Simulation summary

bare AlN(10-10), surface Al atom (bonded to 3 N, and to N of the adsorbate; level with the adsorbate-free surface's top heavy atom) beside intact adsorbed Hf(NMe2)4, coverage 0.59 per nm²; HSE06 ΔSCF on r2SCAN+rVV10 geometries (remark: its lab check passed, but had no case like this; partly dissociated, with a bond stretched by over 18%); core-level Al 2p3/2 binding-energy shift (relative to the substrate's own line) 0.60 eV
amorphous Al₂O₃ bearing 7.2 fluorine atoms per square nanometer, surface Al atom (bonded to 4 O and F, and to O of the adsorbate; 1.8 Å below the adsorbate-free surface's top heavy atom) beside intact adsorbed RuO4, adsorbed at an areal density of 0.90/nm²; r2SCAN ΔSCF on r2SCAN+rVV10 geometries (remark: its lab check passed, but had no case like this; one small patch, and a learned potential made the glass; the surface is metastable, as it has a lower form); core-level Al 2p3/2 binding-energy shift (relative to the substrate's own line) 0.67 eV; initial-state part of the Al 2p3/2 shift (relative to the substrate's own line) 0.63 eV; final-state (screening) part of the Al 2p3/2 shift (relative to the substrate's own line) 0.04 eV